Within DFT-r2SCAN, Pb substituting for Pt in Pt2B [P63/mmc] (1 in 16) is found to have a unit-cell edge length a of 3.009 Å, a lattice constant c of 10.20 Å, a ⟨d⟩ from the doped site to its 3 NNs of 2.677 Å and a change in average atomic volume of 4.220 %.

Within DFT-r2SCAN, Y substituting for Ta in Ta [Im-3m] (6.25% Y) is found to have a unit-cell edge length a of 3.337 Å, a ⟨d⟩ from the doped site to its 8 NNs of 2.981 Å and a change in average atomic volume of 2.704 %.